Calculated properties

With rev-vdW-DF2, we obtain for HCl_ad on the CoAl(110) facet terminated by both Al and Co and already bearing Cl adatoms at an areal density of 7.7 nm⁻² (lateral cell area: 0.91 nm²) (remark: this method missed its lab check on clean surfaces) a ΔE_ads (negative for stable adsorption) of -0.21 eV and a weakening of adsorption relative to the clean surface (positive if weaker) of 0.05 eV.

Calculations on In_{P} in zincblende indium phosphide (charge 0, spin 1, about C3v symmetry, nucleus: In with 3 P at 2.56 to 2.57 Å and 1 In at 2.65 Å, 2.65 Å from the atom with the most spin) with HSE06 (remark: the isotropic part lacks core polarization) yield an isotropic part of the ¹¹⁵In hyperfine interaction of -122 MHz and a b(¹¹⁵In) (A∥ = a + 2b) of -1.57 MHz.

With B3LYP-D4/C-PCM, we obtain for the second transition state in the aqueous oxidation of the Ge-Si bond of GeH(SiH3)(OH)-SiH3 (a cluster model of SiGe) by peracetic acid with HF (3 further explicit waters, etchant at 1 mol/L, its parts already together, multistep oxidation; at this point: Ge-O forms, Ge-Si breaks, O-O breaks and 3 H transfers) a Ge–Si distance to the leaving group of 2.482 angstrom, a magnitude of the imaginary vibrational frequency of 467 cm-1, an interatomic distance r(Ge-O) for the developing bond of 2.680 angstrom and an angle between the incoming and leaving groups at the reaction center of 41 degrees.

With r2SCAN, we obtain for S at the [12̄10](202̄1) STGB in hcp Ru (tilt axis [12̄10], boundary plane (202̄1)) (solute on the Ru site 2.2 Å away from the interface plane, boundary area of 0.72 nm² per solute atom) (remark: this method missed its lab check) a ΔE_seg (bulk Ru substitutional reference, negative = exothermic segregation) of -0.39 eV.

Calculations on Cu interstitial at the perfect screw (0°) dislocation in cadmium telluride (CdTe) (F4̄3m, No. 216) (Burgers vector 1/2⟨110⟩, line along ⟨110⟩, core structure: shuffle set, in the middle of a six-membered ring, one defect per 18.5 Å of line) with dielectric-dependent r²SCAN hybrid on r²SCAN geometries (remark: the same calculation in r2SCAN missed its lab check in Si; the core shifts or is rebuilt, so it depends on the defects' spacing) yield a segregation energy to the dislocation for charge state +1, sign chosen so that positive means attraction of 0.69 eV.

With DD-r²SCAN, we obtain for interstitial H in zinc-blende ZnSe (F-43m) (net spin 0 μB at charge +1 and 1 μB at charge 0) (remark: one charge is never the lowest (negative U)) a (+/0) charge transition level above the VBM of 2.30 eV and a donor ionization energy (+/0) of 0.51 eV.

Calculations on an ordered monolayer of the phosphonic acid C7H9O3P (R-PO(OH)2 → RPO3H* + ½ H2, R = benzyl) on clean tantalum (110) surface (3.72 molecules per square nanometre, with 2 in the computational cell) with rev-vdW-DF2 (remark: this kind of calculation missed its lab check; such tilts were far too large) yield a mean tilt angle θ of the tails relative to the surface normal of 51.5 degrees.

Calculations on La on Hf's site next to interstitial H in HfSiO4 (I41/amd) (charge +1, spin 1/2, about C1 symmetry, nucleus: Si with 4 O at 1.61 to 1.66 Å, 2.83 Å from the atom with the most spin) with HSE06 (remark: the defect's images may have set the spin's place; the isotropic part lacks core polarization) yield a ²⁹Si isotropic hyperfine coupling constant of 13.2 MHz and a ²⁹Si anisotropic HFCC A_aniso (A∥ = A_iso + 2A_aniso) of -0.57 MHz.

Calculations on a C atom (in C6H17HfN2O; bonded to 2 H, N and C; 2.5 Å above the adsorbate-free surface's top heavy atom) of the adsorbed product of the step O-Hf(NEtMe)3* + H2O → O-Hf(NEtMe)2(OH)* + HNEtMe (earlier: Hf(NEtMe)4 binds at O-H and loses NEtMe as HNEtMe) on amorphous HfO₂ with 6.7 OH groups/nm² (adsorption density 0.84 nm⁻²) with HSE06 ΔSCF on r²SCAN+rVV10 geometries (remark: its lab check passed, but had no case like this; one small patch, and a learned potential made the glass; the product may have lower forms) yield a C 1s core ionization energy (relative to the vacuum level of the surface with no adsorbate, calibrated using one experimental peak) of 289.77 eV.

Calculations on gaseous WF5(NEt2) (name: (diethylamido)pentafluorotungsten) with G0W0@ωB97X-D3(BJ)//ωB97X-D3(BJ) (remark: not checked against measurements) yield an EB of occupied level 13 (numbered from the HOMO, degenerate levels grouped) of 15.5 eV, an EB of occupied level 14 (numbered from the HOMO, degenerate levels grouped) of 15.8 eV, an EB of occupied level 15 (numbered from the HOMO, degenerate levels grouped) of 16.3 eV, an EB of occupied level 16 (numbered from the HOMO, degenerate levels grouped) of 16.8 eV, an EB of occupied level 17 (numbered from the HOMO, degenerate levels grouped) of 17.2 eV and an EB of occupied level 18 (numbered from the HOMO, degenerate levels grouped) of 17.5 eV.

With RPBE//r²SCAN+rVV10, we obtain for the reaction WF6 → WF5* + F* (dissociative adsorption) on bare Au(111) (1.16 nm² cell) (remark: not checked against measurements) a ΔE_ads before reaction (negative if bound) of 0.24 eV.

With HISS, we obtain for P on Si's site with added H near the interface of SiO2 on Si(001) (2.7 Å into the Si from interface 1) (remark: one site in one model; shallow levels aren't counted; includes a wider rearrangement of the stack) a Fermi-level-independent charge state within the band gap of Si of 0.00 e.

Calculations on random substitution of copper by cobalt in copper dialuminide (CuAl₂) (I4/mcm, No. 140) (2.9 defects per 100 lattice sites, i.e. 9% of the Cu sublattice, static lattice, directionally averaged) with LDA + Kubo-Greenwood on PBEsol geometries yield a residual (zero-temperature) resistivity of 7.5 μΩ·cm and a specific residual resistivity of the defects ρ0/c of 2.6 μΩ cm per % of sites.

With ωB97X-D3(BJ), we obtain for the reactant complex of the gas-phase addition MoO2Br2 + SiH3N(CH3)2 → MoO(N(CH3)2)(SiH3O)Br2 (2S+1 = 1) an interatomic distance R(Si-N) for the bond cleaved during the reaction of 1.81 angstrom, a Si-N MBO (bond broken on reaction) of 0.80, a Mo–N separation for the bond created by the reaction of 2.31 angstrom, a Mayer bond order of the Mo–N bond formed in the reaction of 0.42, a Si–O separation for the bond created by the reaction of 3.44 angstrom and a Mayer bond order of the Si–O bond formed in the reaction of 0.00.

Calculations on a slab model of the orthorhombic Pca21 Hf₀.₅Zr₀.₅O₂ (100) surface (free-standing, 6 cation layers) (polar axis along c, Hf and Zr occupying alternate planes, 1×2 surface supercell, bare, 2 In dopant(s) on Hf sites + 1 O vacancy per 51 Å², dopants in the central layers of the film) with r²SCAN+rVV10 (remark: not checked against measurements; the doped film is only metastable) yield an average change in bond vectors upon doping, cation layer 1 counted from the side whose vacuum level is higher before doping of 0.35 angstrom, an average change in bond vectors upon doping, cation layer 2 counted from the side whose vacuum level is higher before doping of 0.41 angstrom, an average change in bond vectors upon doping, cation layer 3 counted from the side whose vacuum level is higher before doping of 0.34 angstrom, an average change in bond vectors upon doping, cation layer 4 counted from the side whose vacuum level is higher before doping of 0.08 angstrom, an average change in bond vectors upon doping, cation layer 5 counted from the side whose vacuum level is higher before doping of 0.03 angstrom and an average change in bond vectors upon doping, cation layer 6 counted from the side whose vacuum level is higher before doping of 0.02 angstrom.

With RPBE//rev-vdW-DF2, we obtain for the reaction HfCpCl3* + H* → HfCl3* + CpH* on Si-terminated HfSi(210) (axes b < c < a) (remark: only an estimate, as no saddle converged) an ETS − EIS, with the reactants adsorbed separately as the initial state of 2.50 eV.

With rev-vdW-DF2, we obtain for the dissociation of adsorbed Si₃H₈ into adsorbed SiH₃SiH₂ and SiH₃ on Si-terminated NiSi₂(111) with 8.7 preadsorbed Cl atoms per nm² (lateral cell area: 1.15 nm²) (remark: this method missed its lab check on clean surfaces' barriers; the surface itself rearranges; the layer rearranges into a higher form than its reference, and a lower one may exist; an adsorbed state may be short-lived; no saddle, and the path may rise further) a ΔE from the separately adsorbed products to the top of the proposed path of 1.41 eV.

With r²SCAN+rVV10, we obtain for the ligand transfer Cl* + Sn(acac)2 → acac* + SnCl(acac), which hands acac to a top La atom (originally bonded to 8 Cl) on LaCl3(10-10) (1.96 nm² cell) (remark: this method missed its lab check on barriers) an activation energy from an intermediate of 0.29 eV, a TS energy relative to separated reactants of -1.08 eV and a barrier for the reverse step, starting from the adsorbed products of 0.47 eV.

With ωB97X-D3(BJ), we obtain for an intermediate of the gas-phase ligand exchange Ni(EtCp)2 + AlCl3 → Ni(EtCp)Cl + Al(EtCp)Cl2 (spin multiplicity 3, containing both old and new bonds) an Al–C separation for the bond created by the reaction of 2.04 angstrom and a Mayer bond order of the Al–C bond formed in the reaction of 0.94.

Calculations on a single Mn adatom on Zn(0001) with PBEsol (remark: the same calculation in r2SCAN+rVV10 missed its lab check on barriers; functionals disagree on its spin) yield an adatom migration barrier for hopping in the most favorable direction of 0.068 eV and an activation energy for adatom exchange with a surface atom of 0.538 eV.

Calculations on antipolar orthorhombic (Pbca) HfO2 with Ga on 9.38% of the cation sites and V on 9.38% of the cation sites (stress-free, one quasi-random Hf26Ga3V3O64 cell) with HSE06 on r²SCAN+rVV10 geometries (remark: not checked against measurements) yield a calculated energy gap (counting any defect levels) of 3.14 eV.

With rev-vdW-DF2, we obtain for an ordered monolayer of the thiol C12H23F3S (R-SH → RS* + H*, R = 12,12,12-trifluorododecyl, H* on a surface anion) on pristine AlN(101̄0) (4.32 molecules per square nanometre, with 2 in the computational cell) a number of gauche dihedrals in the tail chains of 0 per cell, an average number of bonds formed with the substrate of 1.5 per molecule and an average S(molecule)–Al(surface) bond distance of 2.40 angstrom.

With LAK with a full core hole on r²SCAN geometries, we obtain for an O atom (of a hydroxyl; neighbours Zn at 1.96 Å (which has 4 O), Zn at 1.96 Å (4 O), Zn at 2.19 Å (5 O); H at 0.978 Å; 0.98 Å from the defect) at interstitial H (charge +1; as a hydroxyl; nearest metals Zn at 2.4 Å, Zn at 2.5 Å, Zn at 2.5 Å, In at 2.6 Å and In at 3.0 Å) in amorphous In-Ga-Zn oxide (In:Ga:Zn = 2:1:2) (1 eV broadening, energy scale calibrated to ZnO's measured peak) (remark: not checked against measurements; a learned potential made the glass; includes a lasting rearrangement of the glass) an O K-edge absorption cross section at the 1st of 3 peaks of 1.37 Mb, an O K-edge absorption cross section at the 2nd of 3 peaks of 1.29 Mb and a σ_abs at the 3rd of 3 O K-edge peaks of 0.50 Mb.

With HSE06, we obtain for a nearest-neighbor Cl_{O}–V_{O} pair in zircon-type ZrSiO₄ (in the lowest-energy configuration along its migration path) (remark: not checked against measurements) a relaxation volume ΔV_rel of the +1 charge state, Fermi energy at the valence band edge of 5.9 Å³ and a relaxation volume ΔV_rel of the +1 charge state, Fermi energy at the conduction band edge of 10.3 Å³.